First-principles data

| Formula | Symmetry | Functional | Energy of the lowest competing structure found in a search relative to this crystal (both relaxed with a machine-learning potential, not DFT) [meV atom⁻¹] |
|---|---|---|---|
| Zn2FeWO6 | P1 | a learned potential | -5 |
| Cs2NiO3 | Cmcm | a learned potential | -112 |
| HAsOBr2 | P-1 | a learned potential | -21 |
| CdS2O7 | C2 | a learned potential | -15 |